Calculated properties

With r2SCAN, we obtain for a free-standing 1.14 nm thick (001) film of TaP in I41md (8 atomic layers, unlike faces with the top one Ta-terminated, with 9 H atoms/nm² adsorbed in an ordered layer on the top face, 300 K, current along the more conductive in-plane <100> axis) (remark: not checked against measurements) a ballistic conductance per unit width G/W of 6.72 G₀/nm, a G_ballistic/A of 0.457 ×10¹⁵ S/m², a specific ballistic conductance (G/A) divided by its bulk value of 8.94 and a ratio of electrical conductivity to that of the bulk for a common constant relaxation time of 6.98.